Computed values

InP (space group F-43m) doped with Sn to 1.2×10²¹ cm⁻³ (6.25% substitution of P), ordered neutral dopants, r2SCAN+rVV10 lattice parameters of the pristine host, spin-orbit coupling neglected
functional: HSE06 on r²SCAN geometries
remark: not checked against measurements; its carriers are neither clearly free nor bound; the valence band edge is ill-defined
calculated mean energy of the impurity band in the gap (above the valence band edge): 0.08 eV
calculated bottom of the impurity band in the gap (above the valence band edge): -0.22 eV
calculated top of the impurity band in the gap (above the valence band edge): 0.46 eV
filling of the impurity band in the gap: 83 %
share on Sn of the impurity band in the gap: 25 %
share on Sn's neighbors of the impurity band in the gap: 21 %

amorphous multicomponent oxide with In, Ga and Zn cations in a mole ratio of 1:3:6, O atom (bonded to 1 In and 2 Ga at 1.82 to 2.12 Å), defect-free, melt-quenched sample 6
functional: r²SCAN with semicore states
remark: such values missed their lab check; a learned potential made the glass
quadrupole coupling C_Q of ¹⁷O: 4.90 MHz